r²SCAN+rVV10 gives F8TeTi (No. 61) a formation enthalpy of -2.96 eV atom⁻¹. r²SCAN+U predicts that GeNi3O5 (No. 166) has a formation enthalpy of -1.51 eV atom⁻¹. r²SCAN+U predicts that CaCu3O12Tc4 (No. 204) has a formation enthalpy of -1.69 eV atom⁻¹. r²SCAN+rVV10 predicts that CsRbCu4F12 (I-4m2) has a formation enthalpy of -2.16 eV atom⁻¹. r2SCAN meta-GGA gives Ca(BH4)2 (P-4n2) a formation enthalpy of -0.37 eV atom⁻¹. r²SCAN+rVV10 predicts that As2Cs2SV2 (No. 65) has a formation enthalpy of -0.70 eV atom⁻¹. r²SCAN+rVV10 predicts that InSbSn2 (No. 59) has a formation enthalpy of -0.06 eV atom⁻¹. r2SCAN meta-GGA gives Br2SeSi (No. 33) a formation enthalpy of -0.76 eV atom⁻¹. r2SCAN meta-GGA predicts that AgAlO3Zn (No. 1) has a formation enthalpy of -1.96 eV atom⁻¹. r2SCAN meta-GGA predicts that BaSrZrO4 (C2/m) has a formation enthalpy of -3.39 eV atom⁻¹. r²SCAN+rVV10 predicts that Se6TaV2Zr (No. 2) has a formation enthalpy of -1.16 eV atom⁻¹. r2SCAN meta-GGA gives CaIn2O6Ti (No. 146) a formation enthalpy of -2.60 eV atom⁻¹. r²SCAN+rVV10 predicts that As3CoCu2Ge (No. 2) has a formation enthalpy of -0.08 eV atom⁻¹. HSE06 hybrid DFT gives MnMo2O4 (Ima2) a formation enthalpy of -1.78 eV atom⁻¹. HSEsol predicts that Ba4Mg5In2P8 (Fddd) has a formation enthalpy of -0.91 eV atom⁻¹. r²SCAN+U+rVV10 predicts that CrF7Mn (No. 20) has a formation enthalpy of -2.71 eV atom⁻¹. r2SCAN meta-GGA gives HgO2Rb2 (No. 139) a formation enthalpy of -1.16 eV atom⁻¹. r2SCAN meta-GGA predicts that CoGe2Ni2 (No. 11) has a formation enthalpy of -0.19 eV atom⁻¹. r²SCAN+rVV10 gives P4Ru3 (No. 2) a formation enthalpy of -0.60 eV atom⁻¹. r2SCAN meta-GGA gives Al2B2N4OZn (No. 4) a formation enthalpy of -1.43 eV atom⁻¹. r2SCAN meta-GGA gives Ca2Pd2O5 (R-3m) a formation enthalpy of -1.53 eV atom⁻¹. r²SCAN+U predicts that CoCuFeNiO4 (No. 11) has a formation enthalpy of -1.24 eV atom⁻¹. r2SCAN meta-GGA gives In2N3Sc2 (No. 164) a formation enthalpy of -1.21 eV atom⁻¹. r2SCAN meta-GGA gives Ga5O4Ru (No. 123) a formation enthalpy of -1.13 eV atom⁻¹.